Formula	Space group	Case	Method	Ionization potential [eV]
PbSnS2	P21/m	sheet, 2 layers	rev-vdW-DF2	4.1